HISS run on a Si dangling bond (backed by three N) with As in place of the Si near the interface of Si3N4 on the polar faces of GaN, 5.1 Å into the amorphous Si3N4 from interface 2, the N face, (000-1), of GaN against Si3N4 (remark: one site in one model; not checked against measurements) finished: passivation reaction energy (negative if exothermic) exchanging atoms with grey As and Si (Fermi level at mid-gap of GaN) = 1.00 eV